Computed values

ωB97X-D3(BJ) predicts that the gas-phase protolysis Ga(CH3O)2(CH3) + CH3OH → Ga(CH3O)3 + CH4 has a length of the newly formed Ga–O bond in the first product of 1.77 Å, a Ga-O Mayer BO (bond formed, product 1) of 1.11, a charge on Ga in the first product from Hirshfeld population analysis of 0.69 e, a r(H–C) for the bond formed in the second product of 1.10 Å and a Mayer bond order of the new H-C bond in the second product of 1.00.